DFT results

CdFeS$_{2}$ in R$\bar{3}$m | r2SCAN meta-GGA | V/N 18 A^3/atom
ScPuS$_{3}$ in Pnma | r2SCAN+rVV10 | V/N 22 A^3/atom